First-principles data

We ran transition-state theory on optB88-vdW//r2SCAN+rVV10 on the reaction O-[C3H9Si]* + HfCl4 → O-HfCl3* + [C3H9Si]Cl at a full inhibitor layer of (dimethylamino)trimethylsilane (bound by SiMe3(NMe2) + H* → SiC3H9* + C2H7N; 2.5 per nm²), less one molecule per cell, on α-cristobalite SiO2(101) with 4.9 single silanols per nm² (1.63 nm² cell, gas at 10 Pa) (remark: not checked against measurements; with estimated vibrations) and found that its log10 of the rate constant of the reaction from the adsorbed state in s⁻¹ (250 °C) is -7.6.
When the reaction MoOCl4 → MoOCl3* + Cl* on hydroxylated monoclinic HfO2(-111), with 2.3 terminal OH and 2.3 bridging OH per nm² (1.31 nm² cell) is calculated with rev-vdW-DF2//r2SCAN+rVV10 (remark: r2SCAN+rVV10 missed its lab check on barriers; a higher saddle may lie on the way; a lower path may exist; includes a surface proton's move; other bonds change too; the adsorbed molecule has a nearly broken bond), the activation barrier (from the adsorbed state) is 0.53 eV.
We ran optB88-vdW//r2SCAN+rVV10 on the reaction [C6H13S]* + Mo(CO)6 → [C6H13S]Mo(CO)5* + CO at a full inhibitor layer of hexanethiol (bound by HexSH → C6H13S* + ½ H2; 5.6 per nm²), less one molecule per cell, on clean TiN (100) facet (surface cell area 1.78 nm²) (remark: not checked against measurements; a higher saddle may lie on the way; from a constrained structure, not a true saddle) and found that its transition-state energy (relative to the separated reactants) is 2.35 eV and its activation barrier (from the adsorbed state) is 3.06 eV.
We ran transition-state theory on r2SCAN+rVV10 on bis(acetylacetonato)dioxomolybdenum adsorbed on a full inhibitor layer of acetylacetone (enol) (bound by Hacac → C5H7O2* + ½ H2; 2.7 per nm²) on W(110) (clean surface) (in-plane cell area 1.48 nm², pressure of the gas 10 Pa) (remark: not checked against measurements; with estimated vibrations) and found that its log10 of the equilibrium fractional coverage by the intact molecule, ignoring reactions (250 °C) is -6.7.
When (1-ethyl-1,4-cyclohexadiene)(ethylbenzene)ruthenium adsorbed on a full inhibitor layer of acetylacetone (enol) (bound by Hacac → C5H7O2* + ½ H2; 2.7 per nm²) on Cu(111) (clean surface) (surface cell area 1.48 nm²) is calculated with transition-state theory on rev-vdW-DF2//r2SCAN+rVV10 (remark: not checked against measurements; with estimated vibrations), the log10 of the rate constant of molecular desorption in s⁻¹ (150 °C) is 12.6.
We ran rev-vdW-DF2//r2SCAN+rVV10 on the reaction Ru(PhEt)(Et-chd) → Ru(PhEt)* + Et-chd (Ru(PhEt)(Et-chd) = (1-ethyl-1,4-cyclohexadiene)(ethylbenzene)ruthenium) on Cl-passivated Si(100)-2×1 with each dimer atom bonded to one Cl (surface cell area 1.18 nm²) (remark: r2SCAN+rVV10 missed its lab check on barriers; a lower path may exist; a spin crossing wasn't calculated; an electron probably moves on adsorption; crowded by its periodic images) and found that its activation barrier (from the adsorbed state) is 2.05 eV.
We ran transition-state theory on optB88-vdW//r2SCAN+rVV10 on the reaction [C8H17S]* + Ru(EtCp)2 → EtCp* + [C8H17S]Ru(EtCp) (Ru(EtCp)2 = bis(ethylcyclopentadienyl)ruthenium) at a full inhibitor layer of 1-octanethiol (bound by OctSH → C8H17S* + ½ H2; 5.7 per nm²), less one molecule per cell, on bare Ru(0001) (1.57 nm² cell, gas at 10 Pa) (remark: not checked against measurements; a higher saddle may lie on the way; an inhibitor lifts off the surface, over an unknown barrier; from a constrained structure, not a true saddle; includes a rearrangement of the surface; the reference layer relaxed to a lower form; the top may be a constrained point on the way into the layer; with estimated vibrations) and found that its log10 of the rate constant of the reaction from the adsorbed state in s⁻¹ (250 °C) is -16.7.
When the reaction Ru(tmm)(CO)3 → RuC7H6O3* (in which the surface's O-H bond parts; Ru(tmm)(CO)3 = tricarbonyl(trimethylenemethane)ruthenium) on (0001) facet of hexagonal La$_2$O$_3$ bearing 10.0 hydroxyl (OH) groups per square nanometer (surface cell area 1.20 nm²) is calculated with HSE06-D3(BJ)//r2SCAN+rVV10 (remark: r2SCAN+rVV10 missed its lab check on barriers; the slab has a lower form; the surface has many forms, and lower ones may exist), the transition-state energy (relative to the separated reactants) is -0.22 eV.
When the reaction O-H* + Ru(EtCp)2 → O-Ru(EtCp)* + EtCpH (Ru(EtCp)2 = bis(ethylcyclopentadienyl)ruthenium) at a full inhibitor layer of acetylacetone (enol) (bound by Hacac + OH* → C5H7O2* + H2O; 2.5 per nm²) on disordered RuO2 layer on Ru(0001), with 3.8 OH per nm² (a model of ruthenium's native oxide) (1.57 nm² cell, gas at 10 Pa) is calculated with transition-state theory on optB88-vdW//r2SCAN+rVV10 (remark: not checked against measurements; its electronic state is in doubt; one patch of a glass that a learned potential made; with estimated vibrations), the Arrhenius activation energy of the reaction from the adsorbed state (250 °C) is 3.43 eV, the log10 of the rate constant of the reaction from the adsorbed state in s⁻¹ (250 °C) is -20.4, the log10 of the reverse rate constant in s⁻¹ (250 °C) is 7.8 and the log10 of the reaction probability per collision (250 °C) is -24.2.
We ran transition-state theory on HSE06-D3(BJ)//r2SCAN+rVV10 on the reaction Mo(PhEt)2 → Mo(PhEt)* + PhEt (Mo(PhEt)2 = bis(ethylbenzene)molybdenum) on AlN(0001), with NH2 on three in four of the top Al atoms and NH3 on the rest (1.00 nm² cell, gas at 10 Pa) (remark: r2SCAN+rVV10 missed its lab check on sticking probabilities; a higher saddle may lie on the way; a lower path may exist; a structure isn't fully relaxed; an unconfirmed saddle; from a constrained structure, not a true saddle; the polar slab has an unscreened field) and found that its log10 of the reaction probability per collision (250 °C) is -15.8.
We ran optB88-vdW//r2SCAN+rVV10 on the reaction Ru(cymene)(chd) → C16H21Ru* + H* (by C-H scission; Ru(cymene)(chd) = (1,3-cyclohexadiene)(p-cymene)ruthenium) on Mo(110) (clean surface) (surface cell area 1.12 nm²) (remark: not checked against measurements) and found that its reaction energy (from the separated reactants to the adsorbed products) is -3.19 eV.
When the reaction N-H* + Mo(PhEt)2 → N-Mo(PhEt)(PhEt·H)* (Mo(PhEt)2 = bis(ethylbenzene)molybdenum) on β-phase Si$_3$N$_4$(0001) covered by 6.0 OH and 6.0 NH per nm² (surface cell area 1.50 nm²) is calculated with rev-vdW-DF2//r2SCAN+rVV10 (remark: r2SCAN+rVV10 missed its lab check on barriers; a lower path may exist; a structure isn't fully relaxed; its electronic state is in doubt; the slab has a lower form), the activation barrier (from the adsorbed state) is 4.95 eV and the transition-state energy (relative to the separated reactants) is 4.15 eV.